alpha-stannous oxide (P4/nmm, no. 129), +0.8% biaxial strain in the (100) plane / PBE+D3(BJ) / lowest optical phonon at the zone centre (negative if imaginary): 110.2 cm⁻¹
wurtzite gallium(III) arsenide (P6₃mc, no. 186) / HSE06 hybrid DFT / calculated smallest direct gap: 0.933 eV [observed: GaAs (sphalerite, F-43m): band gap 1.42 eV (298 K)]
monoclinic Nb₃O₈Zr (P2/m, no. 10) / DFT (PBEsol) / density of states within about 0.4 eV of the Fermi level: 0.468 states/eV per atom
orthorhombic ClPSc₂ (Fmmm, no. 69), at 6 GPa / SevenNet-0 (machine-learned potential) (remark: doubtful: it relaxed to a cell whose proportions differ from the given one's by over 8%) / volume: 18.0 Å³ per atom
Al2CS (P3m1) / DFT (PBEsol) / hole mass (harmonic mean over directions): 0.530 m_e / shear modulus (Hill average): 59.44 GPa / Young's modulus (Hill average): 147.7 GPa / elastic constant C11: 222.8 GPa / elastic constant C12: 69.22 GPa
monoclinic HfS₄Sn (P2/m, no. 10) / PBE+D3(BJ) / lowest optical phonon at the zone centre (negative if imaginary): 42.59 cm⁻¹
ScYN2 (P4/mmm) / PET-OMat-S (machine-learned potential) / elastic constant C44: 135.5 GPa
tetragonal ordered Hf₀.₂Zr₀.₈O₂ (I4/m, no. 87) / r2SCAN meta-GGA / elastic constant C33: 571.0 GPa / elastic constant C44: 70.97 GPa
tetragonal FeGa₂Te₄ (P4̄2m, no. 111), at 6 GPa / r2SCAN+rVV10 / net magnetic moment: 0.00 μB per atom
tetragonal manganese disilicide (I4/mmm, no. 139) / SevenNet-l3i5 (machine-learned potential) (remark: doubtful: it relaxed to a cell whose proportions differ from the given one's by over 8%) / lowest optical phonon at the zone centre (negative if imaginary): 285.8 cm⁻¹
orthorhombic Al₃As₂BSb₂ (Amm2, no. 38) / MACE-MPA-0 (machine-learned potential) / bulk modulus: 62 GPa
rhombohedral CoMo₂NiSi₂ (R3̄m, no. 166), +1% biaxial strain in the (0001) plane / MACE-MPA-0 (machine-learned potential) (remark: doubtful: it relaxed to a cell whose proportions differ from the given one's by over 8%) / energy relative to the unstrained cell: 1.004 meV/atom / mean in-plane stress, positive in tension: 1.140 GPa